Simulation summary

| crystal | theory | Hirshfeld charge on Pt in the product [e] |
|---|---|---|
| the gas-phase oxidative addition Pt(CH3)2(CO)2 + H2 → PtH2(CH3)2(CO)2 | ωB97X-D3(BJ) | 0.35 |